## AgAuTe₂ (P3̄m1, #164)
r²SCAN+rVV10, for the best-conducting or the mean polarisation results
Epl of the lowest plasmon mode (best-conducting or average polarization): 13.86 eV